First-principles data

With r2SCAN meta-GGA, we obtain for Ba3Tb2IrO9 (space group P-3m1) an electron effective mass in the ab plane of 1.6 m₀.
With r2SCAN meta-GGA, we obtain for rhombohedral LaCoNi₂Ga₄ (space group R3̄m, #166) an elastic constant C11 of 209 GPa, an elastic constant C12 of 76.5 GPa, an elastic constant C13 of 63.5 GPa, an elastic constant C33 of 159 GPa, an elastic constant C44 of 59.2 GPa and an elastic constant C14 of -34.2 GPa.
Calculations on C14H14Cl2N2O4 (space group P21) with r²SCAN+rVV10 yield a heat of formation of -0.31 eV per atom.
With r2SCAN meta-GGA, we obtain for orthorhombic La₄GaSi₃ (space group Pmm2, #25) a calculated energy gap of 0.00 eV.
Calculations on orthorhombic Nb₂Ru₅Si (space group Pbam, #55) with r2SCAN meta-GGA yield an average Bader charge of Nb of 1.37 e, an average Bader charge of Ru of -0.62 e and an average Bader charge of Si of 0.34 e.
With r2SCAN meta-GGA, we obtain for RaIn2O4 (space group P21/m) a heat of formation of -2.11 eV per atom.
With r2SCAN meta-GGA, we obtain for orthorhombic La₃NiGa₈Al₂ (space group Pmmm, #47) a dNN(Ga–Ga) of 2.45 Å, a dNN(Ni–Al) of 2.50 Å, a dNN(Ni–Ga) of 2.52 Å and a dNN(La–Ga) of 3.20 Å.
Calculations on monoclinic Rb₂SrThSe₄ (space group P2/m, #10) with r²SCAN with spin–orbit coupling yield a valence-band spin-orbit splitting ΔSO of 0.28 eV, a VB spin splitting of 0.00 meV, a spin-splitting parameter α of the valence band of 0.00 eV Å, an energy separation of the spin-split conduction bands of 0.00 meV and a conduction-band spin-splitting coefficient α of 0.00 eV Å.